According to DFT-PBEsol, Zr5Rh4Co (P4/mmm) has an enthalpy of formation of -0.66 eV/atom. At the DFT (LDA) level, CaGaAsO (P6$_{3}$mc) (remark: doubtful: it includes the strain energy of another functional's geometry) shows an enthalpy of formation of -1.73 eV/atom. At the DFT-PBEsol level, MgCd$_{6}$Se$_{5}$Te$_{2}$ (R3m) shows an enthalpy of formation of -0.57 eV/atom. According to SevenNet-0+D3(BJ) (machine-learned potential), K$_{2}$HgCl$_{4}$ (C2/m) (remark: doubtful: it relaxed to a cell whose proportions differ from the given one's by over 8%) has an enthalpy of formation of -1.57 eV/atom.